Calculations on Ag$_{3}$Ba$_{2}$MgSn$_{4}$ (P$\bar{4}$m2) with PET-OMat-S (machine-learned potential) yield a formation energy per atom of -0.44 eV atom⁻¹. Calculations on Al$_{3}$CuP$_{2}$Se$_{2}$ (P$\bar{4}$m2) with DFT-PBEsol yield a formation energy per atom of -0.58 eV atom⁻¹. With DFT-PBEsol, we obtain for Au$_{2}$GaSb$_{2}$ (Cmc2$_{1}$) a formation energy per atom of -0.06 eV atom⁻¹. With MACE-MPA-0 (machine-learned potential), we obtain for Lu3GeS2 (C2/c) a formation energy per atom of -1.59 eV atom⁻¹.